Calculated properties

Q: What does ωB97M-V//ωB97X-D3(BJ) give for the reactant complex of the gas-phase abstraction Cu(acac)2 + O → Cu(CH3C(O)CHC(CH2)O)(acac) + OH (quartet; acac: acetylacetonate) (remark: not checked against measurements)?
A: The enthalpy relative to the separated reactants at 298 K is -9.6 kJ/mol.

Task: estimate the r2SCAN-D4//ωB97X-D3(BJ) (ωB97X-V for some structures) result for the product complex (PC) for the ligand exchange MoHCl4(g) + AlH3(g) → MoH2Cl3(g) + AlH2Cl(g) (doublet spin state) (remark: not checked against measurements).
Answer: enthalpy relative to the separated reactants at 298 K -231.5 kJ/mol

Q: What does PBE0-D3(BJ)//ωB97X-D3(BJ) give for the reactant complex of the gas-phase protolysis TaF5 + CH3C(O)OH → Ta(CH3C(O)O)F4 + HF (singlet) (remark: not checked against measurements)?
A: The enthalpy relative to the separated reactants at 298 K is -118.1 kJ/mol.

Q: What does PW6B95-D3(BJ)//ωB97X-D3(BJ) give for a gas-phase ligand-exchange intermediate (reactants RuF5 + SiH2I2, products RuF4I + SiH2FI) (S = 3/2, reacting bonds limited to Ru-F (old) and Si-F (new)) (remark: not checked against measurements)?
A: The enthalpy relative to the separated reactants at 298 K is -97.4 kJ/mol.

Q: What does r2SCAN-D4//ωB97X-D3(BJ) give for the reactant complex of the gas-phase protolysis Ru(OH)Cl3 + H2O → Ru(OH)2Cl2 + HCl (singlet) (remark: not checked against measurements)?
A: The enthalpy relative to the separated reactants at 298 K is -87.7 kJ/mol.

Task: estimate the ωB97M-V//ωB97X-D3(BJ) result for the pre-reactive complex for the protonolysis reaction SiH(CH3)(OH)2 + H2O → SiH(OH)3 + CH4 in the gas phase (total electron spin 0) (remark: not checked against measurements).
Answer: enthalpy relative to the separated reactants at 298 K -26.3 kJ/mol

Task: estimate the ωB97M-V//ωB97X-D3(BJ) result for the product complex of the gas-phase abstraction Rh(EtCp)(CO)2 + O → Rh(cyclo[C(CHCH3)CHCHCHCH])(CO)2 + OH (triplet) (remark: not checked against measurements).
Answer: enthalpy relative to the separated reactants at 298 K -133.6 kJ/mol

Task: estimate the PBE0-D3(BJ)//ωB97X-D3(BJ) result for the product complex (PC) for the ligand exchange InCl3(g) + Ga(CH3)3(g) → In(CH3)Cl2(g) + Ga(CH3)2Cl(g) (total electron spin 0) (remark: not checked against measurements).
Answer: enthalpy relative to the separated reactants at 298 K -166.9 kJ/mol

Q: What does PW6B95-D3(BJ)//ωB97X-D3(BJ) give for the reactant complex of the gas-phase protolysis TaBr5 + HN(CH3)2 → Ta(N(CH3)2)Br4 + HBr (singlet) (remark: not checked against measurements)?
A: The enthalpy relative to the separated reactants at 298 K is -121.9 kJ/mol.

Q: What does ωB97M-V//ωB97X-D3(BJ) give for the product complex of the gas-phase protolysis Cu(P(CH3)3)Cp + N2H4 → Cu(P(CH3)3)(NH2NH) + CpH (total electron spin 0) (remark: not checked against measurements)?
A: The enthalpy relative to the separated reactants at 298 K is 72.9 kJ/mol.

Task: estimate the PW6B95-D3(BJ)//ωB97X-D3(BJ) result for the encounter complex for gas-phase conversion of InF3 and SiH(CH3)3 into InHF2 and SiF(CH3)3 by ligand exchange (total electron spin 0) (remark: not checked against measurements).
Answer: enthalpy relative to the separated reactants at 298 K -68.8 kJ/mol

Task: estimate the PBE0-D3(BJ)//ωB97X-D3(BJ) result for the encounter complex for gas-phase conversion of AlF3 and SiCl(CH3)3 into AlClF2 and SiF(CH3)3 by ligand exchange (total electron spin 0) (remark: not checked against measurements).
Answer: enthalpy relative to the separated reactants at 298 K -84.8 kJ/mol